Calculated properties

Crystal  Case  Functional  Remark  Mean reaction energy per molecule [eV]  Reaction energy of putting back the most weakly held molecule [eV]
amorphous SiO2 with 4.1 OH per nm²  full inhibitor layer of butanethiol (bound by BuSH + OH* → C4H9S* + H2O), 1.45 nm² cell, 3.4 molecules per nm²  rev-vdW-DF2//r²SCAN+rVV10  r2SCAN+rVV10 missed its lab check on layers' densities and losses; one patch of a glass that a learned potential made; the full layer is unfavourable at 200 °C and 100 Pa; the slab has a lower form; this layer may not form  0.32  0.64